Simulation summary

Q: What does HSE06 hybrid DFT give for a neutral Si<sub>Co</sub> center in ThCr2Si2-type SrCo<sub>2</sub>Si<sub>2</sub> (25-atom host supercell, chemical potentials taken from the elemental phases) (remark: doubtful: it includes the strain energy of another functional's geometry)?
A: The E<sub>form</sub> is 1.4 eV.

Q: What does HSE06 hybrid DFT give for a neutral Va<sub>La</sub> center (next to 4 S, 1 Se and 4 Te) in a sheet of ordered LaSe<sub>0.5</sub>S<sub>0.5</sub>Te<sub>2</sub> (32-atom host supercell, chemical potentials taken from the elemental phases) (remark: doubtful: it includes the strain energy of another functional's geometry)?
A: The E<sub>form</sub> is 7.6 eV.

Task: estimate the GAM result for a neutral Va<sub>Hg</sub> center (site 2 of 2) in ordered Mg<sub>0.2</sub>Cd<sub>0.4</sub>Hg<sub>0.4</sub>S (space group Imm2, orthorhombic) (30-atom host supercell, chemical potentials taken from the elemental phases) (remark: doubtful: it includes the strain energy of another functional's geometry).
Answer: E<sub>form</sub> 2.5 eV

Task: estimate the PBEsol+D3(BJ) result for a neutral Li<sub>i</sub> center in tellurium(IV) bromide (space group P-1, triclinic) (Br-rich case, periodic cell with 30 atoms) (remark: doubtful: it includes the strain energy of another functional's geometry).
Answer: E<sub>form</sub> -2.1 eV

Q: What does HSE06 hybrid DFT give for a neutral Va<sub>Au</sub> center (next to 8 Au and 4 Cu) in Au<sub>4</sub>Cu (space group I4/mmm, tetragonal) (Au-rich case, periodic cell with 25 atoms) (remark: doubtful: it includes the strain energy of another functional's geometry)?
A: The E<sub>form</sub> is 0.9 eV.

Q: What does DFT-LDA give for a neutral Mn<sub>i</sub> center in TlMnAsI<sub>6</sub> (space group P312, trigonal) (27-atom host supercell, chemical potentials taken from the elemental phases) (remark: doubtful: it includes the strain energy of another functional's geometry)?
A: The E<sub>form</sub> is 1.1 eV.

Task: estimate the mBEEF result for a neutral Va<sub>Al</sub> center in FeAlF<sub>6</sub> (space group R-3, rhombohedral) (32-atom host supercell, chemical potentials taken from the elemental phases) (remark: doubtful: it includes the strain energy of another functional's geometry).
Answer: E<sub>form</sub> 14.6 eV

Task: estimate the DFT (PBEsol) result for a neutral Va<sub>O</sub> center (site 3 of 3) in SrTiVO<sub>5</sub> (space group C2/c, monoclinic) (32-atom host supercell, chemical potentials taken from the elemental phases).
Answer: E<sub>form</sub> 5.4 eV